Simulation summary

Q: What does r²SCAN give for YMg₄Ag₂ [P4₂/mnm]?
A: The unscreened free-carrier plasma energy ħω_p is 4.86 eV, the minimum Drude plasma frequency over polarization directions is 4.44 eV, the lowest volume plasmon energy E_p is 10.73 eV, the plasmonic figure of merit −ε′/ε″ at 633 nm is 1.1, the total solar absorptance of an opaque surface is 26 % and the visible transmittance T_vis at a film thickness of 10 nm is 30 %.

Q: What does r2SCAN+U give for BaBiCr2O8 [C2/m]?
A: The theoretical E_gap is 0.00 eV.